DFT results

## HfAuGeSi [No. 129]
PET-MAD-S 1.6 (machine-learned potential) results
volume: 17.3 Å3/atom

## NbCoGe [No. 62]
optB86b-vdW results
density of electronic states g(E) within roughly 0.4 eV on either side of the Fermi level: 0.626 states/eV per atom

## TiPt2S6 [R-3]
r2SCAN+D3(BJ) results
electron band mass: 1.44 mₑ

## AgHgAlGaO4 [P3m1], 1 + 1 superlattice
DFT (PBEsol) results
density of electronic states g(E) within roughly 0.4 eV on either side of the Fermi level: 0.299 states/eV per atom

## MgCo$_2$In [No. 123]
hybrid DFT (HSE06) results
density of electronic states g(E) within roughly 0.4 eV on either side of the Fermi level: 0.318 states/eV per atom

## BaSrCaMg [No. 25], 3/3 superlattice
OFR2 results
density of electronic states g(E) within roughly 0.4 eV on either side of the Fermi level: 1.142 states/eV per atom

## Na$_2$SrSeS [No. 156], 1/1 superlattice
RPA@r2SCAN results
formation energy: -1.76 eV per atom

## Ca$_2$MoSeO$_8$ [No. 82], 1/1 superlattice
SG4 results
remark: doubtful
electron band mass: 5.29 mₑ

## V6AlGa [Pm-3], 1 + 1 superlattice
PET-OMat-S (machine-learned potential) results
volume: 13.8 Å3/atom

## KInS2 [C2]
DFT (r2SCAN) results
directionally averaged hole effective mass (harmonic mean): 0.938 mₑ

## Mn$_4$BC [No. 124], 1/1 superlattice
DFT (PBEsol) results
volume: 8.4 Å3/atom

## CsKAgF5 [Pmmm], 3 + 3 superlattice
DFT (r2SCAN) results
average distance from K to its 10 nearest neighbors: 2.982 Å